We ran r2SCAN on HSE06 geometries on a Co substitutional in diamond (C) (charge -1, spin 1, about C3v symmetry, nucleus: Co with 4 C at 1.76 Å, part of the defect and with the most spin) (remark: transition-metal guests' couplings missed their lab check; the orbital term is left out, and may be large; in a test radical the isotropic part was over 25% off the all-electron value) and found that its isotropic HFC a$_{iso}$ for cobalt-59 is -28.9 MHz and its axial hyperfine interaction constant b for Co-59 (A∥ = a + 2b) is -102 MHz.